Computed values

Ni2P2O7 [C2/m], (110) surface, 5.0 Å film / BEEF-vdW (remark: not the ground state) / net magnetization 0.36 μB/atom
MoSn3Te10V [Cm] / r2SCAN meta-GGA / net magnetization 0.22 μB/atom